DFT results

Ti3TaC2N2 (space group R-3m), (11-20) surface, 4.6 Å film
functional: r2SCAN+SOC
calculated band gap: 0.00 eV